Simulation summary

Compound	Space group	Theory	E_form [eV atom⁻¹]
LaMgPt₂Al	I4̄m2, #119	r2SCAN	-1.1
LaAcPa₂O₈	I4̄m2, #119	r2SCAN	-3.9
CaRhPt	Imma, #74	r2SCAN	-0.8
Sr₄YIn₅	P4/mmm, #123	r2SCAN	-0.6
MgIn₅Ga	P4/mmm, #123	r2SCAN	0.0
PrPtSi	I4₁md, #109	r2SCAN	-1.2
MgCo₂Al₃	P4/mmm, #123	r2SCAN	-0.3
Y2UN3	Immm	r2SCAN	-1.8
Pb₂MgFeO₆	R3, #146	r²SCAN+U	-1.6
TmCr₄Al₈	I4/mmm, #139	r2SCAN	-0.3
MgInAlO4	P4122	r2SCAN	-2.7
Tl₂Ag₂NpS₄	C2/m, #12	r2SCAN	-0.9